DFT results

formula	symmetry	case	theory	result
fergusonite yttrium niobate	-	-	SevenNet-0 (machine-learned potential)	energy per atom referenced to the P2/c structure -3.33 meV per atom
hafnium germanate	#115	3 GPa	revTPSS	average electron effective mass 0.24 mₑ
NaPbI3	#221	-	DFT (PBEsol)	average electron effective mass 0.16 mₑ
La2TiGaO6	#123	10 GPa	CHGNet 0.3.0 (machine-learned potential)	volume 12 Å^3/atom